Calculated properties

tetragonal SnCSi₁₄ (No. 111), neutral vacant Si site (site 3 of 5), supercell size: 32 atoms, reference: pure elements | LDA (remark: doubtful: it includes the strain energy of another functional's geometry) | defect formation energy: 3.39 eV